Calculated properties

- Nb15Ru in Pm-3m: r2SCAN meta-GGA cell volume per atom 17.7 Å^3/atom